{"formula": "(0001)-oriented wurtzite-phase ZnO, surface-hydroxylated to 5.6 bridging OH groups/nm²", "case": "O atom (in C2H7OSn; bonded to H and Sn, and to Zn of the surface; donating an H bond to O) of the adsorbed product of the step O-SnMe3* + H2O → O-SnMe2(OH)* + CH4 (earlier: SnMe4 binds at O-H and loses Me as CH4), coverage 0.92 per nm²", "xc": "PBEsol ΔSCF on r²SCAN+rVV10 geometries", "remark": "not checked against measurements; the slab has an unscreened polarization field; the product may have lower forms", "EB(O 1s) − EB(O 1s of O bonded to 2 H in gas-phase H2O) [eV]": -5.39}
{"formula": "(001)-oriented monoclinic HfO2 after surface hydroxylation (7.6 × 10¹⁴ OH/cm² in bridging sites)", "case": "O atom (in Cl2HHfO; bonded to H and Hf, and to Hf of the surface) of the adsorbed product of the step O-HfCl3* + H2O → O-HfCl2(OH)* + HCl (earlier: HfCl4 binds at O-H and loses Cl as HCl), coverage 0.95 per nm²", "xc": "HSE06 ΔSCF on r²SCAN+rVV10 geometries", "remark": "not checked against measurements; the product may have lower forms", "EB(O 1s) − EB(O 1s of O bonded to 2 H in gas-phase H2O) [eV]": -2.65}
{"formula": "rhombohedral AlLaO3", "case": "Al-site Bi, charge 0, atom: O with 1 Al at 1.78 Å, 1 Bi at 2.20 Å and 4 La at 2.40 to 3.26 Å, 2.2 Å from the defect", "xc": "r²SCAN ΔSCF", "remark": "such values missed their lab check", "O 1s core-level binding energy shift from the defect-free crystal [eV]": -0.57, "initial-state O 1s binding-energy shift with respect to the pristine crystal [eV]": -0.25, "core-hole screening component of the oxygen 1s XPS chemical shift vs. the defect-free crystal [eV]": -0.32}
{"formula": "non-crystalline In–Ga–Zn oxide with [In]:[Ga]:[Zn] = 5:1:6", "case": "O atom (neighbours Zn at 1.90 Å (which has 3 O), Zn at 1.91 Å (3 O), Zn at 1.98 Å (5 O), In at 2.23 Å (5 O); 3.08 Å from the defect) at an O vacancy (charge +2; the missing O was bonded to 4 Zn; nearest metals Zn at 2.5 Å, Zn at 2.6 Å, Zn at 2.6 Å, Zn at 2.9 Å and Zn at 3.0 Å)", "xc": "r²SCAN ΔSCF", "remark": "not checked against measurements; a learned potential made the glass; without the cell's charged background, about 0.2 eV higher per unit of positive charge", "EB(O 1s) − ⟨EB(O 1s, defect-free film)⟩ [eV]": 0.61}
{"formula": "indium gallium oxide (amorphous, 1 In per 5 Ga)", "case": "O atom (of a hydroxyl; neighbours Ga at 1.95 Å (which has 4 O), In at 2.23 Å (6 O); H at 0.982 Å; 0.98 Å from the defect) at an O vacancy holding two H (charge +2; as one H on metal and a hydroxyl; the missing O was bonded to 1 In and 2 Ga; nearest metals Ga at 1.8 Å, Ga at 1.9 Å, In at 2.3 Å, Ga at 3.1 Å and Ga at 3.3 Å)", "xc": "LAK ΔSCF on r²SCAN geometries", "remark": "a learned potential made the glass; without the cell's charged background, about 0.2 eV higher per unit of positive charge", "EB(O 1s) − ⟨EB(O 1s, defect-free film)⟩ [eV]": 1.30}
{"formula": "non-crystalline In–Ga–Zn oxide with [In]:[Ga]:[Zn] = 1:3:2", "case": "O atom (neighbours Ga at 1.87 Å (which has 4 O), Ga at 1.88 Å (4 O), In at 2.16 Å (5 O); 2.72 Å from the defect) at an O vacancy (charge +2; the missing O was bonded to 2 In and 1 Ga; nearest metals In at 2.2 Å, Ga at 2.8 Å, In at 3.0 Å, Zn at 3.2 Å and Ga at 3.3 Å)", "xc": "HSE06 ΔSCF on r²SCAN geometries", "remark": "not checked against measurements; a learned potential made the glass; without the cell's charged background, about 0.2 eV higher per unit of positive charge", "EB(O 1s) − ⟨EB(O 1s, defect-free film)⟩ [eV]": 0.77}
{"formula": "amorphous HfO2 on amorphous InGaZn4O7", "case": "O atom (bonded to 1 Ga at 1.86 Å, 2 Zn at 1.99 to 2.11 Å and 1 Hf at 2.31 Å; 2.9 Å from the defect's centre; 0.8 Å into the amorphous InGaZn4O7 from the interface) at an O vacancy with 2 N in place of 2 O beside it (charge +2; 0.8 Å into the amorphous InGaZn4O7 from the interface) in a stack", "xc": "r²SCAN ΔSCF on HSE06 geometries", "remark": "atoms' shifts narrowly missed their lab check; one small model of the interface; includes a wider rearrangement of the stack; atoms move off their sites", "O 1s binding energy shift with respect to the same atom without the defect [eV]": -0.17}
{"formula": "indium zinc oxide (amorphous, 1 In per 2 Zn)", "case": "O atom (neighbours Zn at 1.96 Å (which has 5 O), Zn at 1.97 Å (4 O), In at 2.13 Å (6 O), In at 2.25 Å (6 O)), defect-free, quenched sample 5", "xc": "LAK ΔSCF on r²SCAN geometries", "remark": "not checked against measurements; a learned potential made the glass", "EB(O 1s) − ⟨EB(O 1s, defect-free film)⟩ [eV]": -0.48}
{"formula": "gallium zinc oxide (amorphous, 1 Ga per 1 Zn)", "case": "O atom (of those within 4 Å) whose 1s level changes most at an O vacancy holding one H (charge +1)", "xc": "LAK ΔSCF on r²SCAN geometries", "remark": "not checked against measurements; a learned potential made the glass; without the cell's charged background, about 0.2 eV higher per unit of positive charge; some sites include a lasting rearrangement of the glass", "O 1s XPS binding-energy shift from the element's mean in the defect-free film (24-site average) [eV]": 0.30, "Eb(O 1s, lowest of 24 sites) − Eb(O 1s, defect-free film mean) [eV]": -0.55, "highest O 1s core-level shift among 24 sites, relative to the mean O 1s binding energy of the defect-free film [eV]": 0.90, "mean O 1s binding-energy shift of the 9 sites coordinated by 2 Ga and 1 Zn, referenced to the mean for O in the defect-free film [eV]": 0.29, "mean O 1s binding-energy shift of the 6 sites coordinated by 2 Ga and 2 Zn, referenced to the mean for O in the defect-free film [eV]": 0.41, "mean O 1s core-level binding-energy shift over the 4 sites bonded to 3 Ga (relative to the O mean in the defect-free film) [eV]": 0.53}
{"formula": "bilayer of a-HfO2 on top of a-In3GaZn2O8", "case": "O atom (bonded to 3 Hf at 2.03 to 2.14 Å; 2.7 Å from the defect's centre; 4.0 Å into the amorphous HfO2 from the interface) at interstitial O (charge -2; 2.7 Å into the amorphous HfO2 from the interface) in a stack", "xc": "PBEsol ΔSCF on HSE06 geometries", "remark": "atoms' shifts narrowly missed their lab check; one small model of the interface; includes a wider rearrangement of the stack; atoms move off their sites", "O 1s binding energy shift with respect to the same atom without the defect [eV]": -0.91, "O 1s chemical shift due to initial-state effects, relative to the same atom in the defect-free system [eV]": -0.87, "final-state relaxation contribution to the O 1s BE shift vs. the same atom with no defect [eV]": -0.04}
{"formula": "bare monoclinic-phase ZrO2 (001) substrate", "case": "O atom (in CH3O; bonded to C, and to 2 Zr of the surface) of reacted MeOH (split into CH3O (on Zr) and H (on O)), coverage 0.93 per nm²", "xc": "HSE06 ΔSCF on r²SCAN+rVV10 geometries", "remark": "not checked against measurements; the surface is metastable, as it has a lower form; other products may be lower", "O 1s XPS chemical shift referenced to gaseous methanol (O bonded to H and C) [eV]": -2.15}
{"formula": "sapphire (Al2O3)", "case": "carbon–hafnium complex (C_O–Hf_Al), charge +1, atom: O with 3 Al at 1.81 to 2.12 Å and 1 Hf at 1.97 Å, 2.0 Å from the defect", "xc": "PBEsol ΔSCF on r²SCAN geometries", "remark": "such values missed their lab check", "O 1s core-level binding energy shift from the defect-free crystal [eV]": 0.27}
{"formula": "bilayer of a-HfO2 on top of a-Al2O3", "case": "O atom (bonded to 2 Al at 1.74 to 1.76 Å with an angle of 112°; 3.4 Å from the defect's centre; 4.8 Å into the amorphous Al2O3 from the other interface) at an O vacancy (charge 0; 5.1 Å into the amorphous Al2O3 from the interface) in a stack", "xc": "HSE06 ΔSCF", "remark": "atoms' shifts narrowly missed their lab check; one small model of the interface", "O 1s binding energy shift with respect to the same atom without the defect [eV]": -0.05}
{"formula": "indium gallium oxide (amorphous, 1 In per 1 Ga)", "case": "O atom (of a hydroxyl; neighbours In at 2.22 Å (which has 5 O), In at 2.23 Å (5 O), In at 2.23 Å (6 O); H at 1.019 Å; 1.02 Å from the defect) at interstitial H (charge +1; as a hydroxyl; nearest metals Ga at 2.4 Å, In at 2.6 Å, In at 2.6 Å, In at 2.7 Å and In at 2.9 Å)", "xc": "HSE06 ΔSCF on r²SCAN geometries", "remark": "a learned potential made the glass; without the cell's charged background, about 0.2 eV higher per unit of positive charge", "EB(O 1s) − ⟨EB(O 1s, defect-free film)⟩ [eV]": 1.44}
{"formula": "amorphous HfO2 on amorphous InGa3Zn2O8", "case": "O atom (bonded to 2 Ga at 1.87 to 1.89 Å and 1 Ti at 2.12 Å; bonded to the added Ti; 4.1 Å into the amorphous InGa3Zn2O8 from the interface) at Ti on Ga's site with added H (charge +2; 2.7 Å into the amorphous InGa3Zn2O8 from the interface) in a stack", "xc": "PBEsol ΔSCF on HSE06 geometries", "remark": "atoms' shifts narrowly missed their lab check; one small model of the interface; includes a wider rearrangement of the stack", "O 1s binding energy shift with respect to the same atom without the defect [eV]": -0.82, "O 1s chemical shift due to initial-state effects, relative to the same atom in the defect-free system [eV]": -0.90, "final-state relaxation contribution to the O 1s BE shift vs. the same atom with no defect [eV]": 0.08}
{"formula": "amorphous In-Zn oxide (In:Zn = 5:1)", "case": "O atom (neighbours Zn at 1.93 Å (which has 4 O), In at 2.07 Å (6 O), In at 2.10 Å (5 O)), defect-free, quenched sample 6", "xc": "r²SCAN ΔSCF", "remark": "not checked against measurements; a learned potential made the glass", "EB(O 1s) − ⟨EB(O 1s, defect-free film)⟩ [eV]": -0.22}